With HSE, we obtain for copper vanadium telluride in P-43m a heat of formation of -0.35 eV atom⁻¹.
With r²SCAN, we obtain for Li5MgPb3 in P63/mcm a heat of formation of -0.32 eV atom⁻¹.